First-principles data

orthorhombic ZnCdO₂ in Pna2₁, F_O, 4a position (0.06, 0.61, 0.36), optimal growth conditions for forming this defect by r2SCAN with HSE06 band edges -> defect formation energy E^f for a mid-gap Fermi level -0.86 eV
SrGa2Ge2O8 in P21/c, Li on Sr's site by r2SCAN with HSE06 band edges -> unpaired electron count at charge +2 1, unpaired electron count at charge +1 0.00, unpaired electron count at charge 0 1, unpaired electron count at charge -1 0.00
bixbyite yttrium sesquioxide, (v_O–Si_Y) defect complex by DFT-r2SCAN -> association energy (> 0 is attractive) for Si_Y (q = +1) + v_O (q = +2) → (Si_Y–v_O) (q = +3) 0.82 eV, association energy (> 0 is attractive) for Si_Y (q = +1) + v_O (q = +1) → (Si_Y–v_O) (q = +2) 0.52 eV, association energy (> 0 is attractive) for Si_Y (q = +1) + v_O (q = 0) → (Si_Y–v_O) (q = +1) 0.77 eV, association energy (> 0 is attractive) for Si_Y (q = -1) + v_O (q = 0) → (Si_Y–v_O) (q = -1) 1.04 eV
galena (lead monosulfide), (111) slab, outermost layer a half layer of Pb, subsurface S, from the bulk band edges by DFT-HSE06 -> conduction band minimum below the vacuum level 3.13 eV; vs measured: PbS (Fm-3m): electron affinity = 4.6 eV (300 K)
polar orthorhombic hafnium(IV) oxide in Pca2₁, C_Hf by r2SCAN with HSE06 band edges (remark: further charges may be stable) -> no-phonon line energy for hole trapping by the defect in charge state -3 4.76 eV, reorganization energy for hole capture by the q = -3 defect 1.38 eV, mean phonon energy Eph for capture of a hole by the -3 charge state 81 meV, classical barrier height Eb for nonradiative h⁺ capture at q = -3 2.05 eV, vertical emission energy for radiative hole capture by the -3 state 3.37 eV, luminescence band width at 300 K for capture of a hole by the defect with charge -3 0.82 eV
perovskite calcium zirconium sulfide, v_Zr by r2SCAN with HSE06 band edges -> ZPL of the conduction-band-to-defect transition (initial charge state +2) 1.16 eV, lattice reorganization energy λ (e⁻ capture, initial q = +2) 1.23 eV
cubic ReSmBa₂O₆ in Fm-3m, (110) slab, outermost layer 2 O, subsurface Ba₂SmReO₂ by DFT-r2SCAN -> surface formation energy 1.16 J/m²
hexagonal Al₃Zr₅ in P6₃/mcm, (0001) slab, outermost layer 2 Zr, subsurface Zr₃Al₃ and, on the other side, outermost layer Zr₃Al₃, subsurface 2 Zr by DFT-r2SCAN -> average surface energy of the two slab faces 1.70 J/m², mean tensile surface stress averaged over in-plane directions 1.0 N/m